Simulation summary

crystal, symmetry, system, method, remark, result
amorphous InZnO_x (In/Zn = 5/1), -, "H atom (of a hydroxyl; nearest O at 0.988 and 1.88 Å; its O has In at 2.23 Å (which has 5 O), In at 2.23 Å (5 O), In at 2.27 Å (6 O)) at interstitial H (charge +1; as a hydroxyl; nearest metals In at 2.6 Å, In at 2.8 Å, In at 2.9 Å, In at 2.9 Å and In at 3.1 Å)", LAK on r2SCAN geometries, "such values missed their lab check, which had only other elements; a learned potential made the glass", quadrupole coupling C_Q of ²H 0.226 MHz; field-gradient asymmetry η 0.02
monoclinic ZrO2, -, "C_i, net magnetization 1 μB (q = +3), 0 μB (q = +2), metastable geometry for q = +3", DD-r2SCAN, one charge is never the lowest (negative U); such values missed their lab check, vertical emission energy if radiative (electron capture at charge +3) 2.96 eV; vertical photoionization energy (electron release from charge +2) 5.94 eV
amorphous In-Ga-Zn oxide (In:Ga:Zn = 2:3:1), -, "Zn atom (bonded to 4 O at 1.86 to 2.08 Å), defect-free, quenched sample 3", HSE06 on r2SCAN geometries, "such values missed their lab check; a learned potential made the glass; the sign means little, as η is near 1", quadrupole coupling C_Q of ⁶⁷Zn -24.3 MHz
amorphous In-Ga-Zn oxide (In:Ga:Zn = 1:4:1), -, "Zn atom (neighbours O at 1.88, 1.93, 2.07 and 2.08 Å; nearest metal Ga at 2.85 Å; 2.22 Å from the defect) at an O vacancy (charge +2; the missing O was bonded to 1 In, 2 Ga and 1 Zn; nearest metals Ga at 1.9 Å, Zn at 2.2 Å, In at 2.3 Å, Ga at 2.4 Å and Ga at 3.5 Å)", LAK ΔSCF on r2SCAN geometries, "not checked against measurements; a learned potential made the glass; includes a lasting rearrangement of the glass; without the cell's charged background, about 0.2 eV higher per unit of positive charge", core-level Zn 2p binding-energy shift (relative to its element's mean in the defect-free film) 0.17 eV
single Ir-for-Al substitution in the surface plane of RuAl(110) with mixed Al/Ru termination, -, -, RPBE on rescaled rev-vdW-DF2 geometries, the same calculation in rev-vdW-DF2 missed its lab check on pure metals, "substitution energy (Ir taken from solid Ir, Al returned to solid Al) 1.72 eV; segregation energy (from the like site 4.2 Å deep, negative if this site is favored) -0.28 eV"
gas-phase dissociative ionization e⁻ + LaEt2(OH) → LaEt2 + OH⁺ + 2 e⁻, -, -, ωB97M-V//ωB97X-D3(BJ), not checked against measurements, thermochemical threshold energy at 0 K 18.45 eV
interstitial O in amorphous In-Zn-O with an In/Zn atomic ratio of 2/1, -, "at a site where it rests at charge 0 as a peroxide ion, with O bonded to Zn at 2.02 Å, In at 2.31 Å, and O bonded to In at 2.12 Å, Zn at 2.15 Å, Zn at 2.16 Å, Fermi level at the conduction band minimum, against ½O2", HSE06 (relaxed in HSE06), "a learned potential made the glass; not checked against measurements, and a related check on crystals missed; one site in one model; includes a lasting rearrangement of the glass", formation energy (charge -2) -0.20 eV
A-La2O3, -, "(H_i + Ge_La) complex, charge +1, spin 1/2, about Cs symmetry, nucleus: La with 7 O at 2.34 to 2.68 Å, 3.46 Å from the atom with the most spin, mean of 2 alike", PBEsol on HSE06 geometries, this charge is never the stable one, net spin on the atom (in its Voronoi cell) 0.008 electrons
amorphous Ga-Zn oxide (Ga:Zn = 2:1), -, "Zn atom (bonded to 4 O; 3.67 Å from the defect) at an O vacancy holding one H (charge -1; as H on metal; the missing O was bonded to 3 Ga; nearest metals Ga at 1.2 Å, Ga at 1.8 Å, Ga at 2.8 Å, Ga at 2.9 Å and Zn at 3.5 Å)", r2SCAN meta-GGA, such values missed their lab check; a learned potential made the glass; metals trap two of the electrons, quadrupole coupling C_Q of ⁶⁷Zn 32.0 MHz; field-gradient asymmetry η 0.82
alpha-quartz SiO2, P3221, "Hg on Si's site, charge -1, spin 1/2, about C2 symmetry", HSE06 hybrid DFT, -, net spin on all the Hg atoms 0.23 electrons; net spin on all the O atoms 0.76 electrons; net spin on all the Si atoms 0.01 electrons
wurtzite ZnO, -, "Tc on Zn's site, charge +2, spin 1/2, about Cs symmetry, nucleus: Tc with 5 O at 1.84 to 2.15 Å, part of the defect and with the most spin", r2SCAN on HSE06 geometries, "not checked against measurements; the ground state is unsure; the sign means little, as η is near 1", quadrupole coupling eQVzz/h of ⁹⁹Tc 64.3 MHz
amorphous InGaO_x (In/Ga = 1/2), -, "Ga atom (bonded to 4 O; 3.72 Å from the defect) at an O vacancy holding two H (charge +2; as one H on metal and a hydroxyl; the missing O was bonded to 3 Ga; nearest metals Ga at 2.0 Å, Ga at 2.1 Å, Ga at 2.3 Å, Ga at 2.8 Å and Ga at 3.1 Å)", r2SCAN meta-GGA, such values missed their lab check; a learned potential made the glass, quadrupole coupling C_Q of ⁷¹Ga -26.4 MHz; field-gradient asymmetry η 0.44
clean Ru(0001), -, "gain peak (mostly the umbrella of CH3 bonded to Al) in the infrared difference spectrum (after less before, reacting groups only, field normal to the surface, 20 cm-1 line width) of the step AlMe3 → AlMe2* + Me*, 1.0 nm² supercell", r2SCAN+rVV10, such values missed their lab check in r2SCAN+rVV10; the product may have lower forms, harmonic wavenumber 1195 cm-1
Pt2Si, #139, "free-standing 0.65 nm diameter [110] nanowire, 12 atoms per unit cell, composition Pt8Si4, T = 300 K, transport along the wire axis", PBEsol on rescaled r2SCAN geometries, "not checked against measurements; partly reconstructed from the ideal cut; gapped, so only thermal carriers conduct and the value is very unsure", ballistic conductance 1.44 G₀; ballistic conductance per cross-sectional area 0.339 ×10¹⁵ S/m²; ratio to the bulk's ballistic conductance per area 0.626; ratio to the bulk's conductivity (at the same constant relaxation time) 0.357
amorphous oxide with a metal composition of In:Ga:Zn = 2:1:3, -, "O atom (bonded to 2 In and 2 Zn; 2.67 Å from the defect) at interstitial H (charge -1; as a hydroxyl; nearest metals Zn at 2.5 Å, In at 2.5 Å, Zn at 2.5 Å, Zn at 2.6 Å and In at 2.7 Å)", HSE06 on r2SCAN geometries, "such values missed their lab check; a learned potential made the glass; it may ionize in a larger cell; metals trap two of the electrons, and in HSE06 such forms are almost never as stable as charge +1", quadrupole coupling C_Q of ¹⁷O -2.64 MHz
clean Cu(111), -, "Cl atom (bonded to Al; Cl-Al 2.08 Å) of intact adsorbed Al2Cl6, at a coverage of 1.14/nm²", r2SCAN ΔSCF on r2SCAN+rVV10 geometries, "not checked against measurements; partly dissociated, with a bond stretched by over 18%; at best metastable, as a reacted form is lower; the hole is probably overscreened in this small cell; a charge-transfer final state, so the main line may lie higher", "core-level Cl 2p3/2 binding-energy shift (relative to Cl bonded to Al in gaseous Al2Cl6, after adding the adsorbate-free surface's work function) -1.93 eV; final-state (screening) part of the Cl 2p3/2 shift (relative to Cl bonded to Al in gaseous Al2Cl6, after adding the adsorbate-free surface's work function) -1.31 eV"
diamond cubic Si, -, "(Pt_Si + Bi_Si) complex, net magnetization 1 μB (q = 0), 0 μB (q = -1), metastable geometry for q = -1", HISS + one-dimensional multiphonon theory with HSE06 coupling, "the spin is unsure; from an extrapolated curve; other routes probably dominate; such values missed their lab check badly, and real capture can be far faster", direct multiphonon capture cross-section at 300 K (electron capture at charge 0) 1.9e-18 cm²
Si3N4/Al0.25Ga0.75N stack with interfaces on the polar Al0.25Ga0.75N faces, -, Ga atom (bonded to 3 N at 1.95 to 2.07 Å and 1 Si at 2.40 Å; 1.8 Å from the defect's centre; 0.6 Å into the Al0.25Ga0.75N from the interface at the metal face (0001) of Al0.25Ga0.75N) at an N vacancy (charge -1; 1.2 Å into the amorphous Si3N4 from the interface at the metal face (0001) of Al0.25Ga0.75N) in a stack, HSE06 ΔSCF, atoms' shifts narrowly missed their lab check; one small model of the interface, core-level Ga 2p binding-energy shift (relative to the mean line inside the Al0.25Ga0.75N without the defect) -0.70 eV
"single P_ad on clean W2N(001) (β-Mo2N type, tetragonal)", -, -, rev-vdW-DF2, "the surface is metastable, as it has a lower form", distance to the nearest W atom (at its lowest site) 2.51 Å; height above the clean surface's outermost atom (at its lowest site) 1.26 Å; Bader charge (at its lowest site) -0.76 e; magnitude of its Hirshfeld spin moment (at its lowest site) 0.00 μB
HI adsorbed on Al-terminated Ni2Al3(10-11), -, -, detailed balance with unit sticking on optB88-vdW//rev-vdW-DF2, "the same calculation in rev-vdW-DF2 missed its lab check on binding energies; some starts fell apart, so it may be short-lived", log10 of the desorption rate constant in s⁻¹ (200 °C) 10.0; log10 of the desorption rate constant in s⁻¹ (300 °C) 10.7; log10 of the desorption rate constant in s⁻¹ (400 °C) 11.2
SnGeSSe monolayer of the SnS structure type whose top side carries Ge and S and whose bottom side carries Sn and Se, -, "polar distortion along the in-plane diagonal, lattice fully optimized", DFT-LDA, not checked against measurements, energy relative to the polar form 28.43 meV per 4-atom cell
monoclinic Ga2O3, -, "Bi_Ga, octahedral Ga position, charge q = 0, defect density 1e20 cm⁻³, cell setting with b < c < a", HSE06 (partly with r2SCAN force constants) + T-matrix and Boltzmann transport, the same calculation in r2SCAN missed its lab check, lattice thermal conductivity at 300 K (along a) 8.29 W/(m K); lattice thermal conductivity at 300 K (along b) 13.7 W/(m K); lattice thermal conductivity at 300 K (perpendicular to a and b) 11.0 W/(m K)
gas-phase dissociative ionization e⁻ + SbH2(SMe) → SbH2 + SMe⁺ (rearranged) + 2 e⁻, -, -, ωB97M-V//ωB97X-D3(BJ), not checked against measurements, thermochemical threshold energy at 0 K 10.19 eV
monoclinic HfO2, P21/c, "Y on Hf's site next to a vacancy of O, on the O site with 3 Hf neighbours at a mean 2.08 Å, net spin 0 μB at charge +1 and 1 μB at charge 0, in a metastable form at charge 0", HISS + one-dimensional multiphonon theory with HSE06 coupling, "such values missed their lab check badly, and real capture can be far faster", direct multiphonon capture cross-section at 300 K (electron capture at charge +1) 8.7e-15 cm²
Re, P63/mmc, "Sc migration by the vacancy mechanism, on Re's site, paired with a vacancy of Re", r2SCAN meta-GGA, this method missed its lab check on differences between solutes, activation energy of diffusion with equilibrium vacancies 4.36 eV; activation energy of diffusion at a fixed vacancy concentration 1.10 eV
otherwise clean Ge(001)-2×1, -, "reaction Br* + H* → HBr(g) (recombinative desorption) at the two atoms of one dimer (Ge-Br and Sn-H), 2.56 nm² cell", HSE06-D3(BJ)//r2SCAN+rVV10, r2SCAN+rVV10 missed its lab check on barriers, "activation barrier 1.46 eV; reverse barrier (from the adsorbed products) 0.11 eV; overall barrier (largest rise from any state to a later one, desorption included) 1.77 eV"
β-Si3N4(0001) with OH and NH coverages of 6.0 and 6.0 nm⁻², -, "etch step (*N)2(*NH)Si(OH) + HF(g) + NH3(g) → (*N)2SiF(OH)···*NH2 + NH3(g) (HF adding across the Si-N back bond (to *NH), with NH3 as the proton's relay), 1.50 nm² supercell", r2SCAN+rVV10, "this method missed its lab check on barriers; a higher saddle may lie on the way; a lower path may exist; the saddle covers only a later part of the step; the surface is metastable, as it has a lower form", transition-state energy (relative to the separated reactants) 0.02 eV
vitreous As2Se3, -, "one H2 molecule, at the minimum-energy site of one simulation cell, centre 3 Å from the closest atom of the guest-free glass, closest contact H···Se = 3.00 Å", r2SCAN on r2SCAN+rVV10 geometries, not checked against measurements; a learned potential made the glass, "solution energy (from the free gas, negative if bound) 0.02 eV"
ordered inverse spinel Zn2SnO4, #91, "In_Sn, optimal growth conditions for doping, In at -2.98 eV and Sn at -3.41 eV on a chemical-potential scale where the pure elements are 0", r2SCAN with HSE06 band edges + a polaron self-interaction correction, not checked against measurements, formation energy with Fermi level at valence band top (charge 0) 1.91 eV
"aqueous cleavage of the Si-O bond of SiF-O at a corner of the cube Si8O12, whose other corners bear H (a cluster model of SiO2) by HF2⁻", -, "plus 3 explicit H2O, etchant conc. 1 M, proceeding associatively", ωB97M-V/SMD//B3LYP-D4, this method missed its lab check; the change with temperature is unreliable, "Gibbs energy barrier at 80 °C (largest rise from the reactants or any minimum reached first) 53.9 kJ/mol; log10 of the Eyring rate per bond in s⁻¹ (80 °C, 1 mol/L of etchant) 4.9"
"H interstitial (H_i) near the interface, o-HfO2(100) on a-SiO2", -, "1.0 Å from interface 2 in a-SiO2, bonded to 1 O for q = +1 and to 1 Hf + 1 Si for q = -1", HSE06 hybrid DFT, "one site in one model; a metastable level; the H stays a proton, with its electrons on the stack's own atoms; this method missed its lab check", transition level above valence band of amorphous SiO2 (0/-1) 4.02 eV; transition level below conduction band of amorphous SiO2 (0/-1) 3.46 eV
planar fault with fault vector ≈ [0.65 -0.62 0.57] obtained by relaxing the 1/2[1 -1 1](2 3 1) APB in CsCl-type OsAl, -, -, r2SCAN meta-GGA, it slid to another displacement vector as it relaxed, "radius of the largest interstitial hole, to the nearest nucleus 1.81 Å"